Simulation summary

We ran HSE06 on a substitutional Cl impurity at the S site (site 1 of 3) in Y₃CuSiS₇ [P6₃, #173] (1 out of 28) (remark: doubtful: it includes the strain energy of another functional's geometry) and found that its substitutional energy is 1.4 eV. When a substitutional N impurity at the C site (site 2 of 2) in HfNb₄C₃ [P6₃/mmc, #194] (5.56% N substitution) is calculated with LDA, the average DOS within approximately ±0.4 eV of the Fermi level is 0.590 states/eV per atom. We ran SevenNet-0 (machine-learned potential) on ordered YAs₀.₂Sb₀.₈ [I4/mmm, #139] and found that its average volume per atom is 29 Å³ per atom. We ran PET-OMat-S (machine-learned potential) on an IrPdSi₂(010) slab [P2₁/m, #11] (7.0 Å thick) and found that its surface energy per unit area is 1.6 J/m2. When the (100) surface of Cs2CaI4 [I4/mmm] (6.0 Å film) is calculated with HSE06, the calculated band gap is 4.8 eV. When CrMoB [P4/nbm, #125] is calculated with r2SCAN, the average DOS within approximately ±0.4 eV of the Fermi level is 0.708 states/eV per atom. We ran r²SCAN+D3(BJ) on a substitutional Hg impurity at the Al site (site 2 of 2) in ordered Ga₀.₂₅Al₀.₇₅N [P-4m2, #115] (1 out of 24) and found that its total spin moment m_s of the cell is 1 μ_B and its largest single-site spin moment (m_max) is 0.151 μ_B. We ran r2SCAN on a neutral As vacancy defect (site 1 of 2) in LiAs [P2₁/c, #14] (lithium-rich, 32 atoms/cell) and found that its defect formation energy is 0.2 eV. We ran WC on ordered Nb₅Mo₀.₅W₀.₅ [C2/m, #12] and found that its average DOS within approximately ±0.4 eV of the Fermi level is 1.179 states/eV per atom. We ran PBEsol on RuCuAl₄ [P4/mmm, #123] and found that its a-axis lattice constant is 4.112 angstrom, its c-axis length is 5.783 angstrom, its ρ is 4.629 g/cm^3, its mean nearest-neighbour (NN) spacing is 2.510 angstrom and its minimum distance between any two atoms is 2.509 angstrom. We ran TASK on SrPtH₄ [Immm, #71] and found that its calculated widest DOS gap near the Fermi level E_F is 2.979 eV and its calculated HOMO-LUMO gap is 2.979 eV. When Se substituting for O in antiperovskite Ca3SnO [Pm-3m] (1 in 7) is calculated with PBEsol, the calculated HOMO-LUMO gap is 0.000 eV. When a substitutional S impurity at the Se site in Cu₅Se₂O [P2₁/m, #11] (1 out of 8) is calculated with SG4, the average DOS within approximately ±0.4 eV of the Fermi level is 0.382 states/eV per atom. When a neutral Ge-on-S antisite (site 7 of 9) in Sn₈Ge₂S₉Se [P1, #1] (40-atom supercell) is calculated with PBEsol, the average outward relaxation of the first-neighbor shell around the defect is -0.073 angstrom and the largest host-atom relaxation distance is 0.189 angstrom. When a substitutional Pb impurity at the Bi site in NaBi₂ [Fd-3m, #227] (1 out of 16) is calculated with PBEsol (remark: doubtful), the average DOS within approximately ±0.4 eV of the Fermi level is 0.296 states/eV per atom. When a neutral Ni vacancy defect (5-fold site) in ordered Ni₂Ge₀.₅Si₀.₅ [P4mm, #99] (vs. pure elements, 24 atoms/cell) is calculated with r2SCAN, the defect formation energy is 0.9 eV. When TaVSi [Pnma, #62] is calculated with r²SCAN+SOC, the average DOS within approximately ±0.4 eV of the Fermi level is 0.398 states/eV per atom. We ran MS2 on Cs₂MgI₄ [I4/mmm, #139] and found that its calculated band gap is 3.1 eV. We ran HSE06 on Sr₆S₅Se [C2/m, #12] and found that its calculated band gap is 3.4 eV. We ran r2SCAN on ZrTiNi₂Ge₂ [R3m, #160] and found that its a-axis lattice constant is 4.055 angstrom and its c-axis length is 19.95 angstrom. When Zr₄CoPd [P4/mcc, #124] is calculated with PET-OMat-S (machine-learned potential) (remark: without LO-TO splitting), the highest optical phonon frequency at Γ is 220 cm-1. When Y substituting for Sc in ScInGaN3 [Cc] (1 in 6) is calculated with r2SCAN, the substitutional energy is 0.5 eV. We ran rev-vdW-DF2 on a CsRbPtC₂(11-20) slab [P3m1, #156] (8.2 Å thick) and found that its ionisation energy is 2.4 eV. When a substitutional Pt impurity at the Ag site in La₂AgCu₃Al₄ [P-4m2, #115] (1 out of 4) is calculated with r²SCAN+SOC, the average DOS within approximately ±0.4 eV of the Fermi level is 0.589 states/eV per atom.